Simulation summary

Calculations on the etch step *GaBr + HBr(g) → *GaBr-Br + H (on 1 As), where Br is shared with Ga (HBr splitting its H-Br bond; once the site has reacted with 1 HBr) on bare GaAs(110) slab (in-plane cell area of 1.35 nm²) with rev-vdW-DF2//r2SCAN+rVV10 (remark: not checked against measurements) yield a reactant adsorption energy (negative if bound) of -0.71 eV and a reaction energy ΔEr (product relative to isolated reactants) of -0.54 eV.

With PBEsol + harmonic transition-state theory on rescaled r2SCAN geometries and vibrations, we obtain for P diffusing interstitially in zirconium nitride (ZrN) in Fm3̄m, no. 225 (in its equilibrium configuration P kicks out a host N atom and occupies its site) (remark: not checked against measurements; the small cell strains the saddle, raising its energy; most of the impurity would be trapped at vacancies, so a measured diffusivity would be lower) a log10 of the diffusion coefficient in m²/s at 100 °C of -44.1, a log10 of the diffusion coefficient in m²/s at 400 °C of -27.3, a log10 of the diffusion coefficient in m²/s at 800 °C of -19.5, an effective activation energy of diffusivity, −kB d(ln D)/d(1/T), at 400 °C of 2.79 eV and a common logarithm of the diffusion frequency factor D₀ in m²/s at 400 °C of -6.4.

With LC-ωPBE-D3(BJ)/SMD//B3LYP-D4, we obtain for the aqueous cleavage of the Sc-O bond of Sc(OH)2(H2O)-OSc(OH)2(H2O) (a cluster model of Sc2O3) by HF with H3O⁺ (3 further explicit waters, etchant at 1 mol/L, its parts already together, a path on which the metal first binds the new group) (remark: this method missed its lab check; the metal has fewer neighbors than in many solids, so may react far more easily than its film; the metal may hold too few waters; ωB97M-V's barriers on metals are below measured ones; forms with a further bridge, which can be much lower, were left out) a ΔG‡ at 25 °C (maximum rise in G from the reactants or any prior minimum) of 48.6 kJ/mol and a decadic logarithm of the Eyring–Polanyi rate per bond in s⁻¹ at 25 °C with the pre-formed etchant complex at 1 mol dm⁻³ of 4.3.

Calculations on a surface Si atom (bonded to 3 N, and to Cl of the adsorbate; 0.3 Å below the adsorbate-free surface's top heavy atom) beside intact adsorbed Cl2 on clean (0001) surface of β-Si₃N₄ (adsorption density 0.67 nm⁻²) with r2SCAN on r2SCAN+rVV10 geometries (remark: the surface is metastable, as it has a lower form; at best metastable, as a reacted form is lower) yield a Si Bader charge (ground state) of 2.97 e and a Q_Bader of Si (final state, incl. core-hole charge) of 2.75 e.

With HSE06 on r2SCAN geometries, we obtain for an H atom (neighbours Ga at 1.61 Å (which has 3 O), Zn at 1.78 Å (3 O); nearest O at 2.45 and 2.56 Å; H at 2.23 Å) at an O vacancy holding two H (charge 0; as two H on metals; the missing O was bonded to 2 Ga and 1 Zn; nearest metals Zn at 1.7 Å, Ga at 1.9 Å, Ga at 2.1 Å, Ga at 3.1 Å and Zn at 3.3 Å) in amorphous 1:2:1 indium-gallium-zinc oxide (remark: such values missed their lab check, which had only other elements; a learned potential made the glass) a ²H quadrupolar coupling constant (C_Q) of 0.081 MHz and a quadrupolar asymmetry parameter ηQ of 0.24.

With optB88-vdW//rev-vdW-DF2, we obtain for isomerization of cyclic C(CH)CHCHCHCH(ads) to CHCHCHCHCCH(ads) over Hf/N-terminated HfN (100) (remark: the same calculation in rev-vdW-DF2 missed its lab check) a barrier height from the adsorbed reactant to the transition state of 1.42 eV.

Calculations on an O atom (bonded to 1 In and 2 Zn; 3.53 Å from the defect) at an O vacancy holding one H (charge -1; as H on metal; the missing O was bonded to 1 In, 1 Ga and 1 Zn; nearest metals Ga at 1.5 Å, Zn at 1.9 Å, In at 2.0 Å, Zn at 3.4 Å and Zn at 3.7 Å) in amorphous 2:1:2 indium-gallium-zinc oxide with LAK on r2SCAN geometries (remark: such values missed their lab check; a learned potential made the glass; it may ionize in a larger cell; metals trap two of the electrons, and in HSE06 such forms are almost never as stable as charge +1) yield a ¹⁷O quadrupolar coupling constant C_Q of 4.42 MHz.

Calculations on the vacancy-H pair (V_{Ga}–Hᵢ) in gallium antimonide (GaSb) (ground-state configuration in each charge state) with DFT-HSE06 (remark: not checked against measurements) yield a shift of the defect formation energy on -1.5% hydrostatic volume change, q = -2, Fermi level pinned at the valence band maximum of -69 meV, a shift of the defect formation energy on +1.5% hydrostatic volume change, q = -2, Fermi level pinned at the valence band maximum of 53 meV, an E_f(ε) − E_f(0) for charge state q = -2 with EF at the VBM, biaxial strain ε = -2% in the (001) plane, most favorable orientation of -294 meV, an E_f(ε) − E_f(0) for charge state q = -2 with EF at the VBM, biaxial strain ε = +2% in the (001) plane, most favorable orientation of -223 meV, an E_form(ε = -1%) − E_form(ε = 0), uniaxial σ ∥ [110], q = -2, EF = EV, lowest-energy orientation of -152 meV and an E_form(ε = +1%) − E_form(ε = 0), uniaxial σ ∥ [110], q = -2, EF = EV, lowest-energy orientation of -51 meV.

With r2SCAN ΔSCF on r2SCAN+rVV10 geometries, we obtain for an I atom (in I3Ti; bonded to Ti, and to Zr of the surface) of reacted TiI4 (split into I3Ti (on O and Zr) and I (on Zr)) on clean monoclinic ZrO₂(1̄11) surface (adsorption density 0.75 nm⁻²) (remark: its lab check passed, but had no case like this; other products may be lower) a binding energy Eb of the iodine 3d5/2 level with respect to the vacuum level of the surface without adsorbates (calibrated to one measured line) of 624.55 eV.

Calculations on an excess carbon atom in a-Ta₅₀N₃₂O₁₈ (one supercell, lowest-energy site, neighbors Ta 2.09, Ta 2.10, Ta 2.20, Ta 2.21, Ta 2.22, Ta 2.27 Å, no zero-point energy) with DFT-r2SCAN (remark: not checked against measurements; a most stable site has a host atom moved to another place, and a lower one may have been missed; a learned potential made the glass) yield a per-atom solution energy at the ground-state site, relative to diamond of -1.28 eV.

With ωB97M-V/SMD//B3LYP-D4, we obtain for the first transition state in the aqueous cleavage of the Si-O bond of Si(OH)3-OC2H5 (a cluster model of deposited SiO2) by HF (3 further explicit waters, etchant at 1 mol/L, associative path; at this point: Si-F forms) a Wiberg bond index of the Si–O bond to the leaving group of 0.66, an IAO-derived charge of the silicon center of 1.91 e, an IAO charge on the leaving O of -0.79 e and a WBI(Si–F, forming) of 0.22.

Calculations on Zn on Ga's site next to Zn on Ga's site in beta-Ga2O3 in C2/m (charge -1, spin 1/2, on the Ga site with 4 O at a mean 1.84 Å and the Ga site with 4 O at a mean 1.84 Å, about Cs symmetry, nucleus: Zn with 4 O at 1.89 to 1.99 Å, part of the defect, 1.99 Å from the atom with the most spin, mean of 2 alike) with r2SCAN on HSE06 geometries (remark: the isotropic part lacks core polarization) yield a ⁶⁷Zn isotropic hyperfine interaction A_iso of -14.4 MHz and a b(⁶⁷Zn) (hyperfine convention A∥ = a + 2b) of -2.50 MHz.

With RPBE//rev-vdW-DF2, we obtain for Al(CH3)3 adsorbed on Al-terminated γ-TiAl(110) precovered with 8.8 CH3 per nm² (A = 1.37 nm²) (remark: the same calculation in rev-vdW-DF2 missed its lab check on clean surfaces; the surface itself rearranges; an adsorbed state may be short-lived; it may split as it lands; the layer has a lower arrangement that the search missed; the search may have missed a lower arrangement of the layer; may include a further rebuilding of the surface; the layer is metastable) a binding energy to the surface (negative if bound) of 0.16 eV.

Calculations on the aqueous cleavage of the Si-Si bond of Si(OSiH3)2(SiH3)-SiH3 (a cluster model of silicon under its native oxide) by F⁻ (with 3 extra explicit water molecules and 1 M etchant, via an associative route) with PBE0-D3(BJ)/SMD//B3LYP-D4 (remark: this method missed its lab check; in ωB97M-V/SMD it lies below a neighboring minimum, so is no barrier from that side) yield a Gibbs free energy of the fourth transition state (H transfer) relative to the separated reactants at 25 °C of 62.4 kJ/mol.

Calculations on the reaction O(g) → O(surface) on Si₀.₅Ge₀.₅(100)-p(2×2) buckled dimers + 0.8 O/nm² (adsorbed on the bare surface) (cell area 1.23 nm²) with rev-vdW-DF2//r2SCAN+rVV10 (remark: r2SCAN+rVV10 missed its lab check on metals; a rebuilt layer, which a real surface needn't reach; one random arrangement of the alloy) yield a mean energy change of the reaction on going from zero to this coverage of -6.75 eV.

With r2SCAN+rVV10, we obtain for a single Au adatom on Mo(110) under 3% of biaxial compression a minimum adatom–Mo distance in the ground-state adsorption geometry of 2.67 angstrom, a perpendicular height over the clean surface's highest atom, in the most favorable site of 2.14 angstrom, a q_Bader at the most stable adsorption site of -0.54 e and a magnitude of the adatom's Hirshfeld magnetic moment (spin only) at the lowest-energy site of 0.00 Bohr magnetons.

Calculations on Cr replacing Ti in anatase titanium dioxide in I4₁/amd, no. 141 (charge 0, spin 1, about C2v symmetry, nucleus: O with 2 Ti at 1.90 to 1.96 Å and 1 Cr at 1.95 Å, 1.95 Å from the atom with the most spin, mean of 2 alike) with DFT-HSE06 yield a smallest-magnitude principal value of the ¹⁷O hyperfine tensor of 0.34 MHz, an intermediate-magnitude principal value of the ¹⁷O hyperfine tensor of 0.95 MHz, a ¹⁷O HFC principal value Aii (greatest in magnitude) of 5.71 MHz and a core correction A1c to the ¹⁷O Fermi-contact hyperfine coupling of 0.95 MHz.

With r2SCAN on HSE06 geometries, we obtain for Ru on In's site in bixbyite In2O3 in Ia-3 (charge +1, spin 1, on the In site with 6 O at a mean 2.18 Å, about Ci symmetry, nucleus: Ru with 6 O at 1.97 to 2.05 Å, part of the defect and with the most spin) a site spin magnetisation (Voronoi-cell integration) of 1.553 electrons.

Calculations on the aqueous cleavage of the Si-O bond of Si(OH)3-OHf(OH)3 (a cluster model of a silicate of Hf) by F⁻ (3 further explicit waters, etchant at 1 mol/L, associative path) with LC-ωPBE-D3(BJ)/SMD//B3LYP-D4 (remark: this method missed its lab check; includes the metal's uptake of water; the metal may hold too few waters; forms with a further bridge, which can be much lower, were left out) yield a ΔG‡(TS1) vs. separated reactants (Si–F formation, 25 °C) of 2.6 kJ/mol, a ΔG(INT1, adduct) at 25 °C relative to separated reactants of -3.8 kJ/mol, a Gibbs free energy of TS2 (2 H transfers) relative to the separated reactants at 25 °C of 20.8 kJ/mol, a Gibbs free energy change from the separated reactants to the second intermediate, an adduct, at 25 °C of -9.2 kJ/mol and a free energy of the third transition state (Si-O bond breaking) with respect to the isolated reactants at 25 °C of 11.3 kJ/mol.

With rev-vdW-DF2 + harmonic transition-state theory, we obtain for N migration (inward) at tetragonal WSi₂(112) (Si termination) (weakest-bound of 8 N adatoms per supercell (9.7 atoms/nm²), from its preferred subsurface site in the top 2.15 Å to its preferred site 2.15 to 4.3 Å below the surface, others still adsorbed) (remark: not checked against measurements; the layer reconstructs the surface, and other reconstructions may be lower) a log₁₀(k/s⁻¹) at 200 °C of -19.2, a log₁₀(k/s⁻¹) at 300 °C of -13.5 and a log₁₀(k/s⁻¹) at 400 °C of -9.6.

With ωB97M-V/SMD//B3LYP-D4, we obtain for the aqueous cleavage of the Sn-O bond of Sn(OH)3-OIn(OH)2(H2O) (a cluster model of an oxide of In, Ga, Zn or Sn, such as IGZO or ITO) by oxalic acid (3 added explicit waters, c(etchant) = 1 mol/L, via initial addition of the new group to the metal) (remark: this method missed its lab check; includes the metal's uptake of water; the metal may hold too few waters; forms with a further bridge, which can be much lower, were left out) a ΔGRC relative to isolated reactants (T = 25 °C) of -50.2 kJ/mol, a ΔG‡(TS1) vs. separated reactants (Sn–O formation, 25 °C) of -43.0 kJ/mol, an intermediate free energy referenced to the free reactants (bond not yet broken, entering group other than water bonded to the metal, 25 °C) of -108.4 kJ/mol, a free-energy change from the separated reactants to the second transition state (Sn–O bond scission accompanied by hydrogen transfer) at 25 °C of -38.7 kJ/mol and a G(product complex) − G(separated reactants) at 25 °C of -96.5 kJ/mol.

With rev-vdW-DF2//r2SCAN+rVV10, we obtain for the ligand transfer F* + Hhfac → hfac* + HF, which hands hfac to a top Al atom (originally bonded to 2 O and 2 F) on fluorinated α-Al₂O₃ (0001) surface with an F coverage of 10.2 nm⁻² (cell area 1.37 nm²) (remark: not checked against measurements; the starting site has a lower form) a ΔE_min of the bound states found relative to the separated reactants of -1.12 eV and an energy of the separated products relative to the most strongly bound state found of 0.66 eV.

Calculations on Ru replacing Ce in ceria (CeO₂) in Fm3̄m, no. 225 with DFT-HSE06 (remark: less sure for a partly filled d or f shell; r2SCAN misplaces the host's 4f levels; a charge may not be stable; the host's gap may be too narrow) yield an E(+4/+3) - E_VBM of 0.19 eV, an E_CBM - E(+4/+3) of 3.44 eV, an E(−1/−2) - E_VBM of 3.11 eV and an E_CBM - E(−1/−2) of 0.52 eV.

Calculations on a Zn atom (bonded to 4 O; to 5 O without the defect; 2.38 Å from the defect) at an O vacancy holding one H (charge -1; as H on metal; the missing O was bonded to 5 Zn; nearest metals Zn at 2.0 Å, Zn at 2.0 Å, Zn at 2.2 Å, Zn at 2.4 Å and Zn at 2.5 Å) in amorphous oxide of Ga and Zn in the atomic ratio 1:5 with DFT-r2SCAN (remark: not checked against measurements; a learned potential made the glass; it may ionize in a larger cell; metals trap two of the electrons, and in HSE06 such forms are almost never as stable as charge +1; without the cell's charged background, about 0.2 eV higher per unit of positive charge; with the core hole its sign may differ) yield an initial-state contribution to the Zn 1s binding energy shift from the average over Zn atoms in the defect-free film of 0.18 eV and an initial-state Zn 1s core-level binding energy shift relative to the same atom in the defect-free structure of 0.45 eV.